Computed values

| crystal | space group | system | theory | remark | result |
|---|---|---|---|---|---|
| WZ Ga0.67Sc0.33N(0001) between Zr-terminated ZrB2(0001) plates with no voltage across them | - | N = 8 cation planes, zigzag-chain ordering of the minority cation, ZrB2 (AlB2 type) strained to the film, monodomain | r²SCAN+rVV10 | not checked against measurements | lower principal epitaxial strain of the electrode on the film (tensile positive) 4.4 %; higher principal misfit strain in the electrode fitted to the film (+ tensile, − compressive) 4.4 % |
| Al(CH3)2Cl adsorbed on Al/Ni-terminated NiAl(110) precovered with 3.0 Me-amd per nm² | - | 1.64 nm² cell, Me-amd: N,N'-dimethylacetamidinate | r²SCAN+rVV10//rev-vdW-DF2 | the same calculation in rev-vdW-DF2 missed its lab check on clean surfaces; the clean surface's cell may differ in width; it binds differently on the clean surface | adsorption energy difference from the bare surface (positive if weaker) 0.72 eV |
| amorphous SiO2 surface with F at an areal density of 4.1 atoms/nm² | - | Cl atom (bonded to Al; one of 3 alike) of intact adsorbed AlCl3, coverage 0.69 × 10¹⁴ cm⁻² | HSE06 ΔSCF on r²SCAN+rVV10 geometries | its lab check passed, but had no case like this; one small patch, and a learned potential made the glass; the surface is metastable, as it has a lower form | EB(Cl 2p3/2) (adsorbate-free surface E_vac = 0, calibrated to one experimental line) 204.76 eV |
| bare (0001)-oriented Ru | - | band of the Mo-O stretch of O bonded to Mo (one mode per cell) at the reacting site after the step MoO2Cl* → MoO2* + Cl* (earlier: MoO2Cl2 dissociates at its bond to Cl), 1.0 nm² per periodic cell | r²SCAN+rVV10 | such values missed their lab check in r2SCAN+rVV10; the product may have lower forms | harmonic frequency 963 cm⁻¹ |
| α-Al2O3 | - | pair made of a carbon-on-aluminum substitution and a zinc-on-aluminum substitution, charge -1, spin 1/2, about C1 symmetry, nucleus: Al with 6 O at 1.76 to 2.22 Å, 3.21 Å from the atom with the most spin | HSE06 | - | ²⁷Al CQ 9.63 MHz; quadrupole asymmetry parameter 0.23; net spin within the atom's Voronoi cell 0.007 electrons; s contribution to the site's PAW-sphere spin magnetisation 0.001 electrons; p-orbital spin population in the atom's PAW sphere 0.002 electrons; Nd↑ − Nd↓ in the atom's PAW sphere 0.001 electrons |
| reaction H2* → 2 H* on Al-terminated γ-TiAl(110) precovered with 7.3 I per nm² | - | slab cell with a surface area of 1.37 nm² | rev-vdW-DF2 | this method missed its lab check on clean surfaces' barriers; the surface itself rearranges; the layer rearranges into a lower form than its reference; an adsorbed state may be short-lived; counts from the reactant's rearranged layer; the search may have missed a lower arrangement of the layer; may include a further rebuilding of the surface; the saddle is mainly another motion than the bond's breaking | activation energy (Ea) relative to the adsorbed reactant state 0.82 eV; Ea of the reverse step, with the products adsorbed apart as the reference 2.73 eV |
| gaseous Ni(CO)3(py) | - | name: tricarbonyl(pyridine)nickel | G0W0@ωB97X-D3(BJ)//ωB97X-D3(BJ) | not checked against measurements | IE of occupied level 13, numbered from the top with degenerate levels merged 15.7 eV; IE of occupied level 14, numbered from the top with degenerate levels merged 16.8 eV; IE of occupied level 15, numbered from the top with degenerate levels merged 16.8 eV; IE of occupied level 16, numbered from the top with degenerate levels merged 18.3 eV; IE of occupied level 17, numbered from the top with degenerate levels merged 18.4 eV; IE of occupied level 18, numbered from the top with degenerate levels merged 18.6 eV |
| amorphous In-Ga-Zn oxide (In:Ga:Zn = 2:1:1) | - | O atom (neighbours Ga at 1.90 Å (which has 4 O), In at 2.11 Å (5 O), In at 2.21 Å (6 O), Zn at 2.25 Å (5 O); 3.72 Å from the defect) at an O vacancy (charge 0; the missing O was bonded to 2 In, 1 Ga and 1 Zn; nearest metals Ga at 2.2 Å, Zn at 2.2 Å, In at 2.3 Å, In at 2.6 Å and In at 3.0 Å), 1 eV broadening, energy scale calibrated to ZnO's measured peak | LAK with a full core hole on r²SCAN geometries | not checked against measurements; a learned potential made the glass; includes a lasting rearrangement of the glass | O K-edge XANES peak height (absolute cross section, peak 1 of 3) 1.01 Mb; O K-edge XAS intensity at the top of peak 2 of 3 (as a cross section) 0.84 Mb; O K-edge absorption cross section at the 3rd of 3 peaks 0.45 Mb |
| the aqueous cleavage of the Si-O bond of Si(OH)3-OSO2OH (a cluster model of SiO2 in sulfuric acid) by H3PO4 with H3O⁺ | - | 3 further explicit waters, etchant at 1 mol/L, its parts already together, associative path | r²SCAN-D4/SMD//B3LYP-D4 | this method missed its lab check; the change with temperature is unreliable | base-10 logarithm of the per-bond Eyring rate in s⁻¹ at 80 °C and a pre-associated etchant concentration of 1 mol L⁻¹ 6.2; base-10 logarithm of the per-bond Eyring rate in s⁻¹ at 160 °C and a pre-associated etchant concentration of 1 mol L⁻¹ 6.1 |
| MoC | P-6m2 | manganese-on-carbon substitution | RPBE on r²SCAN geometries | not checked against measurements | dissolution energy of Mn with bulk Mn and diamond as reference states 4.33 eV |
| clean monoclinic HfO2(001) slab | - | C atom (in C4H10Al; bonded to 2 H, C and Al) of reacted AlEt3 (split into C4H10Al (on Hf and O) and C2H5 (on Hf)), coverage 0.95 × 10¹⁴ cm⁻² | HSE06 ΔSCF on r²SCAN+rVV10 geometries | its lab check passed, but had no case like this; the surface is metastable, as it has a lower form; other products may be lower | EB(C 1s) (adsorbate-free surface E_vac = 0, calibrated to one experimental line) 288.86 eV |
| a single Nb adatom on bare NiSi(010), in the setting Pnma, whose b is the shortest axis | - | - | r²SCAN+rVV10 | the thin slab distorts; the surface is metastable, as it has a lower form | nearest-neighbour distance to Si at the saddle point for the most facile hop 2.41 angstrom; perpendicular height at the transition state for the most favourable hop, referenced to the clean surface's highest atom 1.51 angstrom; Bader partial charge at the lowest-barrier hop's transition state 0.66 e; magnitude of the Hirshfeld atomic spin population N↑ − N↓ of the adatom at the easiest hop's saddle point 2.02 μB |